Ca2HfZrGe2O10 [P-1]; SevenNet-0 (machine-learned potential) (remark: doubtful: the cell and its end members may not have kept one structure); formation energy referenced to the C2/c phases of CaHfGeO5 and CaZrGeO5 -0.859 meV/atom